Computed values

Task: estimate the MACE-MPA-0 (machine-learned potential) result for Mo4Cu3Ni3 (space group No. 156) (remark: without LO-TO splitting).
Answer: top zone-centre optical mode 218 1/cm

Q: What does DFT (PBEsol) give for ordered Sn0.25Si0.75O2 (space group No. 5) (+1.5% biaxial strain parallel to (001))?
A: The average volume per atom is 16 A^3/atom.

Q: What does GAM give for NiSiP2 (space group No. 115) (under biaxial strain of +1% in the (001) plane, other dimensions fixed)?
A: The mean density of states in a window of roughly ±0.2 eV centred on EF is 0.442 states/eV per atom, the average Fermi velocity is 4.548 10⁵ m/s, the ΔE vs. the undeformed cell is 2.148 meV atom⁻¹ and the mean in-plane stress σ∥ (positive = tensile) is 2.136 GPa.

Q: What does rev-vdW-DF2 give for W2MoReSe8 (space group No. 44) (+3% biaxial strain parallel to (010))?
A: The mean density of states in a window of roughly ±0.4 eV centred on EF is 0.286 states/eV per atom, the ΔE vs. the undeformed cell is 18.94 meV atom⁻¹ and the mean in-plane stress σ∥ (positive = tensile) is 4.583 GPa.